Calculated properties

r²SCAN+rVV10//PBE0-D3(BJ) gives the gas-phase reaction RuOF3 → RuOF2 + F (remark: not checked against measurements; a ground state's spin is unsure) a reaction enthalpy at 298 K of 341.2 kJ/mol.
harmonic transition-state theory on rev-vdW-DF2 gives MoO2Cl2* → MoO2Cl* + Cl* on Mo(110) already carrying 3.6 × 10¹⁴ CH3/cm² (1.12 nm² cell) (remark: this method missed its lab check on clean surfaces' barriers; may be too fast, as any rise to the separated fragments isn't counted) a log10 of the forward rate constant in s⁻¹ (200 °C) of 9.4, a log10 of the forward rate constant in s⁻¹ (300 °C) of 9.9, a log10 of the forward rate constant in s⁻¹ (400 °C) of 10.3 and a log10 of the reaction probability per collision from the gas (300 °C, if the layer doesn't block it) of 0.0.
HSE06-D3(BJ)//r²SCAN+rVV10 predicts that the etch step (*O)2SnF2 + HCl(g) → (*O)SnClF2 + *OH (HCl breaking the Sn-O back bond; once the site has reacted with 1 HF; Sn in place of the reacting Si atom; the site also has a dative bond to *OH) on OH-terminated SiO2(101) (α-cristobalite, single silanols, 4.9 OH nm⁻²) (1.63 nm² cell) has a computed gap of the thin slab with its surface states (before the step) of 6.09 eV, a highest occupied level of the slab (before the step, relative to vacuum) of -9.29 eV and a lowest unoccupied level of the slab (before the step, relative to vacuum) of -3.20 eV.
optB88-vdW//rev-vdW-DF2 predicts that the reaction Br2* → 2 Br* on Si-terminated hexagonal MoSi2(10-11) (remark: the same calculation in rev-vdW-DF2 missed its lab check; no saddle, as the path falls straight to the products; a reactant or product has no intact minimum) has an energy of the proposed path's top relative to the gas-phase reactant of -1.00 eV.
transition-state theory on rev-vdW-DF2//r²SCAN+rVV10 predicts that the reaction [C5H4N]* + Hf(NMe2)4 → NMe2* + [C5H4N]Hf(NMe2)3* (Hf(NMe2)4 = tetrakis(dimethylamido)hafnium) at a full inhibitor layer of pyridine (bound by pyridine → C5H4N* + ½ H2; 4.7 per nm²), less one molecule per cell, on bare (111) face of copper (1.48 nm² cell, gas at 10 Pa) (remark: not checked against measurements; from a constrained structure, not a true saddle; with estimated vibrations) has a log10 of the rate constant of the reaction from the adsorbed state in s⁻¹ (250 °C) of -9.5.
RPBE gives an individual Si atom on the (110) surface of W (remark: the same calculation in r2SCAN+rVV10 missed its lab check on barriers) a hopping diffusion barrier in the easiest direction of 0.756 eV.
rev-vdW-DF2//r²SCAN+rVV10 predicts that SiF4 on bare TiO2 anatase (101) (coverage 0.86 per nm², intact) (remark: not checked against measurements; at best metastable, as a reacted form is lower in r2SCAN+rVV10) has an adsorption energy (negative if bound) of -0.48 eV.
ωB97M-V//ωB97X-D3(BJ) predicts that gaseous SiHBr2 (name: dibromosilyl radical) (remark: not checked against measurements) has a vertical ionization energy of 8.59 eV, a vertical electron affinity of 1.73 eV, an adiabatic electron affinity of 2.64 eV and an anion vertical detachment energy of 3.30 eV.
RPBE//r²SCAN+rVV10 predicts that the reaction H2 → H* + H* (dissociative adsorption) on unpassivated a-InGaZnO4 surface (1.16 nm² cell) (remark: r2SCAN+rVV10 missed its lab check on barriers; one patch of a glass that a learned potential made) has an activation barrier (from the adsorbed state) of 0.23 eV and a transition-state energy (relative to the separated reactants) of 0.24 eV.
rev-vdW-DF2 gives the surface dissociation step (CH3)3CNH2* + * → CH3C(CH2)(CH3)NH2* + H* on N/Ti-terminated TiN(100) (remark: this method missed its lab check) an activation barrier from the adsorbed reactant of 1.36 eV and an energy of the transition state relative to the gas-phase reactant of 0.29 eV.
DD-PBE0 on r²SCAN+rVV10 geometries predicts that a periodic (111) heterostructure of alternating SrTiO3 and SrSnO3 perovskite layers (3 and 1 cation planes in turn, stress-free, space group C2/m) (remark: not checked against measurements) has a computed band gap of 4.1 eV.
DFT (PBEsol) predicts that Mn at the Cu(111)/β-Si3N4(0001) coincidence interface (one solute atom per 0.50 nm², matched at 9:1 surface cells, rotated by 0°, Si3N4 strained by -0.3% and -0.3%) (remark: the same calculation in r2SCAN missed its lab check; an idealized interface, with no sites tried inside the Si3N4; the conductor would break within itself first; the fracture surfaces are metastable) has a Rice-Wang change in the work of separation per solute atom (negative if embrittling) (solute on the Cu fracture surface) of 0.50 eV.
rev-vdW-DF2 predicts that ring-C6 adsorbed on Si-terminated PtSi(011) (axes b < a < c) (ring-C6: a ring of bare carbon atoms) (remark: this method missed its lab check) has a formation energy (against CH4(g) and H2(g)) of 12.93 eV.
hybrid DFT (HSE06) gives the V_Al–Ge_Al center in corundum (Al2O3) (charge +1, spin 3/2, about C3 symmetry, nucleus: Al with 6 O at 1.85 to 1.97 Å, 4.0 Å from the atom with the most spin, mean of 3 alike) (remark: a state with opposed spins is lower; the ground state is unsure; the isotropic part lacks core polarization) an isotropic ²⁷Al hyperfine coupling a of 1.42 MHz and an axial ²⁷Al hyperfine coupling b (A∥ = a + 2b) of 0.67 MHz.
DFT (r2SCAN) gives interstitial H in amorphous Ga-Zn oxide (Ga:Zn = 1:2) (charge +1, as a hydroxyl whose O is bonded to Ga at 1.88 Å, Zn at 1.96 Å, with the next O 1.67 Å from H) (remark: a learned potential made the glass; this method's wavenumbers just missed their lab check) a harmonic O-H stretch wavenumber of 3142 cm-1, a O-H bond length of 0.993 Å and a Bader charge of H of 0.62 e.
HSE06 on r²SCAN geometries predicts that an O atom (bonded to 3 In and 1 Zn at 1.94 to 2.28 Å) in amorphous In-Ga-Zn oxide (In:Ga:Zn = 4:2:3) (defect-free, quenched sample 3) (remark: such values missed their lab check; a learned potential made the glass) has a quadrupole coupling C_Q of ¹⁷O of -1.39 MHz.